Calculated properties

Co3Ge2S2 (space group R-3m); WC; formation energy from the elements -0.35 eV per atom
rock-salt SrS, (0 0 1) facet, 8.9 Å thick; PET-OMAD-S (machine-learned potential); surface energy per unit area 0.43 J/m2
Cd2SSe (space group P3m1), neutral Cu interstitial, 36-atom cell, from the pure elements; DFT-PBEsol; defect formation energy 1.74 eV
GaAs, (1 1 0) facet, 10.2 Å thick; DFT-PBE; surface energy per unit area 0.58 J/m2; vs experimental value: surface energy 0.86 J/m² (zinc-blende, (110) face)
Ge5Si2C3 (space group R3m), (11-20) facet, 6.9 Å thick; DFT-r2SCAN; VBM depth below vacuum 4.69 eV
sinoite (Si2N2O), point defect Cl(O), 1 out of 6; TPSS; total spin magnetic moment of the cell 1 Bohr magnetons; largest atomic spin magnetic moment 0.172 Bohr magnetons
CdZn3O4 (space group Cm); MACE-MPA-0 (machine-learned potential) (remark: without LO-TO splitting); highest optical phonon frequency at Γ 507 1/cm
half-Heusler TaFeSb (space group F-43m); DFT-r2SCAN; conduction-band effective mass 0.35 m₀
Ga2AlSbAs2 (space group P3m1), (11-20) surface, 4.1 Å film; DFT-PBEsol; average nearest-neighbor distance 2.444 angstrom; film thickness measured between the outermost atomic centers 2.990 angstrom; minimum nearest-neighbour distance 2.397 angstrom
MnRh2O4 (space group Fd-3m), neutral Mn vacancy, 28-atom cell; LDA+U (remark: doubtful: the moment doesn't fit the electron count, so bands are partly filled on this k-mesh); total spin magnetic moment of the cell 5.205 Bohr magnetons; largest atomic spin magnetic moment 4.555 Bohr magnetons
P, 2D sheet; DFT-PBEsol; VBM depth below vacuum 6.18 eV
SnGeO4 (space group Pmn21), Al substituting for Sn, 1 in 4; rev-vdW-DF2; calculated widest DOS gap near the Fermi level E_F 1.252 eV; calculated energy separation between the highest filled and lowest empty states 0.000 eV
Ti2TaNbRu4 (space group R-3m), point defect W(Nb), 1 out of 4; vdW-DF-cx (remark: doubtful: it includes the strain energy of another functional's geometry); substitution energy E_sub 1.12 eV
Ge2SbGaTe5 (space group P3m1), point defect As(Te) (next to 3 Ga), 20% As substitution; DFT-PBE; mean density of states in a window of roughly ±0.4 eV centred on E_F 0.391 states/eV per atom
Cd8Se5Te3 (space group Cm), neutral point defect V(Cd) (site 7 of 8), 32-atom cell, μ_i = μ_i(pure element); DFT-PBEsol (remark: doubtful); defect formation energy 2.81 eV
perovskite KNiF3 (space group Pm-3m); DFT (LDA); largest atomic spin magnetic moment 1.470 Bohr magnetons; vs experimental value: ordered moment 2.2 μB (cubic, for Ni, 4.2 K)
B2NP (space group Cm), neutral point defect V(B) (site 6 of 6), 24-atom host supercell; DFT-r2SCAN; calculated energy separation between the highest filled and lowest empty states 0.000 eV
NbSiC2 (space group P6_3mc), (11-20) facet, 4.8 Å thick; DFT-r2SCAN (remark: doubtful: it includes the strain energy of another functional's geometry); surface energy per unit area 1.81 J/m2
CoPd (space group Pmmm), (1 1 0) facet, 4.2 Å thick; optB88-vdW (remark: doubtful: it includes the strain energy of another functional's geometry); surface energy per unit area 1.81 J/m2
Ge5Si3 (space group P3m1), point defect P(Si) (site 3 of 3), 1 out of 12; DFT-PBE; unit-cell parameter a 3.995 angstrom; c-axis length 13.04 angstrom; average distance from the dopant site to its 4 nearest neighbors 2.455 angstrom; volume change per atom 0.173 %
Sn3ZnO4 (space group Amm2), 2D sheet, number of layers: 1; MACE-MPA-0+D3(BJ) (machine-learned potential); formation energy from the elements -1.27 eV per atom
Zr3HfSe8, point defect Cl(Se) (site 2 of 6) in a sheet, 1 out of 24; DFT (LDA) (remark: doubtful: it includes the strain energy of another functional's geometry); substitution energy E_sub -0.45 eV
layered LiCoO2, neutral point defect H(i), 28-atom cell, μ_i = μ_i(pure element); DFT-PBEsol; defect formation energy 1.42 eV
rock-salt TiC (space group Fm-3m), (0 0 1) facet, 8.6 Å thick; PET-MAD-S 1.6 (machine-learned potential); surface energy per unit area 2.00 J/m2; vs experimental value: TiC (Fm-3m): mean surface energy 1.19 J/m² (polycrystal)
spinel MgGa2O4; DFT-PBEsol; calculated widest DOS gap near the Fermi level E_F 3.296 eV; calculated energy separation between the highest filled and lowest empty states 3.296 eV
Au3CuSn4 (space group C2/m), (100) surface, 5.5 Å film; PW91; surface energy per unit area 0.90 J/m2
PAsO4 (space group Pnma), sheet, 2 layers; PBE+D3(BJ); energy of cleavage 0.88 J/m2
rh-In2O3; revPBE (remark: doubtful: it includes the strain energy of another functional's geometry); formation energy from the elements -1.36 eV per atom; vs experimental value: formation enthalpy -925.92 kJ/mol, or -1.9193 eV/atom (α, 298 K)
Hf2Au (space group I4/mmm); DFT-r2SCAN (remark: doubtful: it includes the strain energy of another functional's geometry); formation energy from the elements -0.47 eV per atom
SnSSe (space group P3m1), 2D sheet, 3 layers thick; MACE-MPA-0+D3(BJ) (machine-learned potential); energy of cleavage 0.40 J/m2
RhNiAl2 (space group P4/mmm); DFT (LDA); mean density of states in a window of roughly ±0.2 eV centred on E_F 0.438 states/eV per atom; average band velocity magnitude at E_F 4.534 10⁵ m/s
CoNi2Cu3 (space group Pmmm), (1 1 0) facet, 8.2 Å thick; DFT-PBE; E_vac − E_F 4.91 eV